According to r²SCAN, ordered CaZr₀.₅Ti₀.₅O₃ [P2₁/c, monoclinic] has a bulk modulus B_0 of 176 GPa. At the r2SCAN+rVV10 level, ZrTeSeS [P2₁/m, monoclinic] shows a bulk modulus B_0 of 39 GPa.